Computed values

Q: What does a mean-field microkinetic model on optB88-vdW//rev-vdW-DF2 (worse than guessing on published processes) give for thermal ALD of NiSi2 on Si-terminated NiSi2(111) from Ni(CO)4, then SiH3N(CH3)2 (doses: 10 Pa for 2 s then 100 Pa for 10 s, with 5 s purges) (remark: this model missed its lab check; growth from the precursor alone may be false; the model has no sink for the precursor's carbon, so any that stays limits growth; self-limited growth, with solid SiC favoured)?
A: The net Ni growth per cycle (200 °C) is 1.6 atoms/nm² and the net Si growth per cycle (200 °C) is 3.1 atoms/nm².

Q: What does a mean-field microkinetic model on RPBE//rev-vdW-DF2 (worse than guessing on published processes) give for thermal ALD of NiSi on Ni/Si-terminated NiSi(111) from Ni(iPr-amd)2, then Si2Cl6, then H2 (doses: 10 Pa for 2 s then 100 Pa for 10 s then 100 Pa for 10 s, with 5 s purges, iPr-amd: N,N'-diisopropylacetamidinate) (remark: this model missed its lab check; growth from the precursor alone may be false; the precursor already loosens a ligand as it lands; the model has no sink for the precursor's carbon, so any that stays limits growth; no growth of NiSi; that may be false, as this functional puts deposition too far uphill)?
A: The net Ni growth per cycle (400 °C) is 0.00 atoms/nm² and the net Si growth per cycle (400 °C) is 0.00 atoms/nm².

Q: What does a mean-field microkinetic model on optB88-vdW//rev-vdW-DF2 (worse than guessing on published processes) give for thermal ALD of Ni2Si on Ni-terminated δ-Ni2Si(100) (axes b < a < c) from Ni(iPr-dad)2, then SiH4, then H2 (doses: 10 Pa for 2 s then 100 Pa for 10 s then 100 Pa for 10 s, with 5 s purges, iPr-dad: 1,4-diisopropyl-1,4-diazabutadiene) (remark: this model missed its lab check; growth from the precursor alone may be false; the model has no sink for the precursor's carbon, so any that stays limits growth; saturation is unsure, as dense layers rebuild the surface; unlimited, CVD-like growth from an endless supply of gas, off the film's composition, with solid C favoured; the amount may depend on the film's assumed reach)?
A: The net Ni growth per cycle (300 °C) is 44 atoms/nm² and the net Si growth per cycle (300 °C) is 88 atoms/nm².